Computed values

- (110) MgF$_{2}$, ligand transfer F* + HCl → Cl* + HF, which hands Cl to a top Mg atom (originally bonded to 5 F), surface area of 1.58 nm² per cell: r2SCAN+rVV10 (remark: the ligand ends on another atom) zero-point vibrational energy correction to the overall reaction energy, separated reactants to separated products 0.04 eV
- tetragonal CuAl$_{2}$ in I4/mcm, vacancy-mediated gold diffusion, on the Al sublattice, in a pair with one Al vacancy: r2SCAN meta-GGA (remark: this method missed its lab check; an upper bound) extrinsic diffusion activation energy (fixed vacancy concentration) 0.29 eV